DFT results

crystal	symmetry	case	theory	theoretical lowest direct band-gap energy E_dir [eV]
Ba3SSe2	#164	(11-20) plane strained biaxially by +1%	evGW0@PBEsol	3.710